First-principles data

## NaZr3O6 [Cm]
SevenNet-l3i5 (machine-learned potential) results
formation energy: -2.94 eV per atom

## tetragonal LiAgB2S4 [I-4, No. 82]
HSE06 hybrid DFT results
formation energy: -0.60 eV per atom

## tetragonal MnNi6Sn [P4/mmm, No. 123]
r2SCAN meta-GGA results
formation energy: -0.16 eV per atom

## Sn2Cd2Se3Te [C2/m]
DFT-LDA results
remark: doubtful: it includes the strain energy of another functional's geometry
formation energy: -0.40 eV per atom

## Co3Zn2Al [I4/mmm]
PET-OMat-S (machine-learned potential) results
formation energy: -0.18 eV per atom

## trigonal Pt2Si3 [P-3m1, No. 164]
BLYP results
formation energy: -0.21 eV per atom

## RbTaCl6 [R-3m]
DFT (PBEsol) results
formation energy: -1.61 eV per atom
observed: RbTaCl6 (phase not stated): formation enthalpy = -1363.9 kJ/mol (single crystal, 298 K)

## Sc5CoGa4 [P4/mmm]
DFT-LDA results
remark: doubtful: it includes the strain energy of another functional's geometry
formation energy: -0.62 eV per atom

## tetragonal CrMnPd6 [P4/mmm, No. 123]
PET-OMat-S (machine-learned potential) results
formation energy: -0.17 eV per atom

## rhombohedral Y2Hf2Co3 [R-3m, No. 166]
TM results
remark: doubtful: it includes the strain energy of another functional's geometry
formation energy: -0.23 eV per atom

## cubic Gd3FeIn [Pm-3m, No. 221]
PET-OMat-S (machine-learned potential) results
formation energy: -0.07 eV per atom

## hexagonal BiTlSeTe [P-6m2, No. 187]
HSE06 hybrid DFT results
formation energy: -0.40 eV per atom

## monoclinic C10H8BrN3O2 [P21/m, No. 11]
r2SCAN+D3(BJ) results
formation energy: -0.07 eV per atom

## cubic YGaBr6 [Fm-3m, No. 225]
LAK results
formation energy: -1.45 eV per atom

## monoclinic indium niobate [C2/c, No. 15]
DFT-LDA results
remark: doubtful: it includes the strain energy of another functional's geometry
formation energy: -2.59 eV per atom

## monoclinic ordered SrHgIn0.5Ga2.5 [C2, No. 5]
r2SCAN meta-GGA results
formation energy: -0.42 eV per atom